Computed values

Compound	Method	Most stable charge with Fermi level in mid gap [e]
Ni substituting for Mo in free-standing monolayer 2H-MoS2	rev-vdW-DF2	0.00